Calculations on LaNi$_2$P$_2$ (100) (No. 139) (film thickness 6.0 Å) with PET-OMat-S (machine-learned potential) yield a surface energy γ of 1.2 J/m2. Calculations on a sheet of SnSSe (P63mc) (3 layers) with PBEsol+D3(BJ) (remark: doubtful) yield an ionisation energy of 6.3 eV.